GeSi₂N₄ (P2₁/m) | PBEsol | transverse speed of sound in a polycrystal 5.092 km/s | elastic Debye temperature 759.6 K
HfSiO₄ (Cmmm) | r2SCAN | theoretical smallest direct gap 2.410 eV
BiSnNb (Cc) | PBE | mean distance from the Sn site to its 4 nearest neighbours 2.985 Å
CoCu2In (P2/m), on the lattice of CoCu2Al | PBEsol | net magnetic moment 0.00 μB/atom
Nb₃Ta (Fm3̄m) | PBE | volume 18.1 Å³/atom
KCuCl2 (P4/mmm), on the lattice of AgCuCl2 | WC | theoretical smallest direct gap 1.182 eV
YGdGe₂ (Amm2), -0.5% (100) biaxial strain | PBEsol | theoretical band gap 0.00 eV
TiRuSr₂O₆ (P4/mmm), -0.8% (001) biaxial strain | MACE-MPA-0 (machine-learned potential) | energy relative to the unstrained cell 1.417 meV/atom | mean in-plane stress, positive in tension -2.332 GPa
MgSiN₂ (P6̄m2) | PET-OMat-S (machine-learned potential) | volume 10.1 Å³/atom
Sr2RhO2S2 (Imm2) | PBE | longest distance from Sr to its first shell of neighbours 3.428 Å
LuLaO₃ (P3m1) | LDA | density 8.758 g/cm³ | mean distance to the nearest neighbour 2.238 Å | lattice constant a 3.705 Å | lattice constant c 5.771 Å | mean distance from the Lu site to its 4 nearest neighbours 2.152 Å
Zn₃MgS₂Se₂ (P3m1), pressure: 8 GPa | PBEsol | hole mass (harmonic mean over directions) 0.355 m_e
Co2Au3In3 (P3m1) | r2SCAN+rVV10 | density of states within about 0.2 eV of the Fermi level 0.506 states/eV per atom | spin polarisation near the Fermi level -23.19 % | largest spin moment on one atom 2.047 μB
Zr2GeSiO8 (I-4) | PBE | volume 10.5 Å³/atom
Sr2RuO2S2 (I4/mmm), -1.5% biaxial strain in the (110) plane | CHGNet 0.3.0 (machine-learned potential) | energy relative to the unstrained cell 2.937 meV/atom | mean in-plane stress, positive in tension -1.739 GPa
TiSnSrBaO₆ (Pmm2) | PBEsol (remark: doubtful) | hole mass (harmonic mean over directions) 1.101 m_e
Ga₂Al₂Cu₇ (P6̄m2) | MACE-MPA-0 (machine-learned potential) | lowest optical phonon at the zone centre (negative if imaginary) -47.39 cm⁻¹
CoNi3Ge2Si2 (Pm), +1.5% uniaxial strain along [001], other dimensions held | r2SCAN | mean distance to the nearest neighbour 2.299 Å | shortest distance from Co to its first shell of neighbours 2.246 Å | longest distance from Co to its first shell of neighbours 2.829 Å
AlBNP (Cm) | revPBE | volume 12.3 Å³/atom
AgAlGe (F-43m) | MACE-MPA-0 (machine-learned potential) | elastic constant C11 62.99 GPa | elastic constant C12 63.44 GPa | elastic constant C44 -3.44 GPa
TiCrN2 (P-3m1) | PET-OMat-S (machine-learned potential) | formation energy -1.11 eV/atom
Mg3SeTe2 (C222) | LDA | volume 26.3 Å³/atom
PbCsBrCl₂ perovskite (P4/mmm) | PET-OMat-S (machine-learned potential) | elastic constant C44 4.44 GPa | Poisson's ratio (Hill average) 0.312 | longitudinal speed of sound in a polycrystal 2.797 km/s | transverse speed of sound in a polycrystal 1.461 km/s | elastic Debye temperature 142.8 K
BaSrTi2O6 (Cm) | rigid-ion Morse (force field) (remark: doubtful) | volume 12.4 Å³/atom
IrFeP (Amm2), -1% (001) biaxial strain | PBE (remark: doubtful) | density of states within about 0.2 eV of the Fermi level 0.367 states/eV per atom | spin polarisation near the Fermi level -59.90 %
AlGa₇P₈ (P3m1), -3% (0001) biaxial strain, out-of-plane dimension fixed | HSE06@PBE | theoretical smallest direct gap 2.732 eV
HgInB₂C₂ (P3̄m1) | rVV10 | formation energy 0.40 eV/atom
NbZrO4 (P4/mmm), +1.2% uniaxial strain along [110] | PBEsol | volume 10.5 Å³/atom
PdCoFe₂ (P4/mmm) | PBEsol | lattice constant a 2.693 Å | lattice constant c 6.671 Å | density 9.506 g/cm³ | mean distance to the nearest neighbour 2.478 Å
B2 RuTi (Pm3̄m), -2.4% (001) biaxial strain, out-of-plane dimension fixed | PBEsol | density of states within about 0.2 eV of the Fermi level 0.257 states/eV per atom | mean Fermi velocity 7.358 10⁵ m/s
CrMnSi2 (P21) | LDA | theoretical band gap 0.00 eV
HgZnS₂ (P4̄m2), [100] axis strained uniaxially by +0.75% | PBE | volume 23.6 Å³/atom